{"formula": "ScZr3Zn8", "sg": "P3m1", "case": "Hf substituting for Zr (next to 12 Zn and 4 Zr), 1 in 9", "xc": "HSE", "electronic density of states near the Fermi level (within about 0.4 eV) [states/eV per atom]": 0.702}